Within rev-vdW-DF2, Al(CH3CH(CH2)CH3)3 adsorbed on Al-terminated θ-CuAl2(001) precovered with 2.7 CH3CH(CH2)CH3 per nm² (surface cell area 1.83 nm²) (remark: this method missed its lab check on clean surfaces; the layer rearranges into a higher form than its reference, and a lower one may exist; it may split as it lands; an adsorbed state may be short-lived; the search may have missed a lower arrangement of the layer) is found to have a change in adsorption energy relative to the clean surface (positive = weaker binding) of 0.11 eV. NH3 adsorbed on Mo(110) precovered with 2.9 (CH3)3CN per nm² (1.75 nm² cell) was studied in r2SCAN+rVV10//rev-vdW-DF2 (remark: the same calculation in rev-vdW-DF2 missed its lab check on clean surfaces; the clean surface's cell may differ in width), where its change in adsorption energy relative to the clean surface (positive = weaker binding) equals 0.33 eV. chd adsorbed on Ru(0001) precovered with 1.9 C6H6 per nm² (1.59 nm² cell, chd: 1,3-cyclohexadiene) was studied in RPBE//rev-vdW-DF2 (remark: the same calculation in rev-vdW-DF2 missed its lab check on clean surfaces; the clean surface's cell may differ in width), where its change in adsorption energy relative to the clean surface (positive = weaker binding) equals 1.23 eV. Within r2SCAN+rVV10//rev-vdW-DF2, atomic H adsorbed on Ir(111) precovered with 5.0 O per nm² (1.61 nm² cell) (remark: the same calculation in rev-vdW-DF2 missed its lab check on clean surfaces; the clean surface's cell may differ in width) is found to have a change in adsorption energy relative to the clean surface (positive = weaker binding) of 0.08 eV. MoO2Cl2_ad on the Si termination of tetragonal MoSi2(112) already bearing O adatoms at an areal density of 12.1 nm⁻² (surface cell area 1.24 nm²) was studied in RPBE//rev-vdW-DF2 (remark: the same calculation in rev-vdW-DF2 missed its lab check on clean surfaces; the surface itself rearranges; an adsorbed state may be short-lived; it may split as it lands; the layer has a lower arrangement that the search missed; may include a further rebuilding of the surface; it binds differently on the clean surface), where its change in adsorption energy relative to the clean surface (positive = weaker binding) equals 1.00 eV. a Co(CO)3(NO) adsorbate on Si-terminated CoSi2(111) bearing 2.7 Co atoms nm⁻² (surface cell area 1.12 nm²) was studied in rev-vdW-DF2 (remark: this method missed its lab check on clean surfaces; an adsorbed state may be short-lived; it may split as it lands; it binds differently on the clean surface), where its change in adsorption energy relative to the clean surface (positive = weaker binding) equals -1.63 eV. H2(ads) on (Al,Sc)-terminated Al3Sc(111) with preadsorbed Al (13.8 nm⁻²) (surface cell area 1.16 nm²) was studied in r2SCAN+rVV10//rev-vdW-DF2 (remark: the same calculation in rev-vdW-DF2 missed its lab check on clean surfaces; it binds differently on the clean surface), where its change in adsorption energy relative to the clean surface (positive = weaker binding) equals 0.26 eV. Within RPBE//rev-vdW-DF2, cyclo[CCHCHCHCH] adsorbed on Si-terminated C54-TiSi2(111) precovered with 8.8 Si per nm² (surface cell area 1.36 nm²) (remark: the same calculation in rev-vdW-DF2 missed its lab check on clean surfaces; the surface itself rearranges) is found to have a change in adsorption energy relative to the clean surface (positive = weaker binding) of -0.01 eV. Within RPBE//rev-vdW-DF2, atomic O adsorbed on Rh(111) precovered with 1.9 acac per nm² (1.57 nm² cell, acac: acetylacetonate) (remark: the same calculation in rev-vdW-DF2 missed its lab check on clean surfaces; the clean surface's cell may differ in width) is found to have a change in adsorption energy relative to the clean surface (positive = weaker binding) of 0.13 eV. Al(CH3)3_ad on the NiAl(110) facet terminated by both Al and Ni and already bearing CH3 at a surface density of 7.5 nm⁻² (surface cell area 0.94 nm²) was studied in RPBE//rev-vdW-DF2 (remark: the same calculation in rev-vdW-DF2 missed its lab check on clean surfaces; it binds differently on the clean surface), where its change in adsorption energy relative to the clean surface (positive = weaker binding) equals 0.11 eV. Within r2SCAN+rVV10//rev-vdW-DF2, iPr-dad adsorbed on Co/Si-terminated CoSi(100) precovered with 15.4 Si per nm² (1.56 nm² cell, iPr-dad: 1,4-diisopropyl-1,4-diazabutadiene) (remark: the same calculation in rev-vdW-DF2 missed its lab check on clean surfaces; the surface itself rearranges; an adsorbed state may be short-lived; the energy of spin polarization is rev-vdW-DF2's; the layer is metastable; the slab's lower magnetic state isn't used) is found to have a change in adsorption energy relative to the clean surface (positive = weaker binding) of 0.23 eV. Within optB88-vdW//rev-vdW-DF2, a Si2H6 adsorbate on Si-terminated TaSi2(10-12) bearing 6.5 I atoms nm⁻² (surface cell area 1.53 nm²) (remark: the same calculation in rev-vdW-DF2 missed its lab check on clean surfaces; the surface itself rearranges; an adsorbed state may be short-lived; an adsorbate has partly split; it may split as it lands; the search may have missed a lower arrangement of the layer; it binds differently on the clean surface) is found to have a change in adsorption energy relative to the clean surface (positive = weaker binding) of 0.76 eV.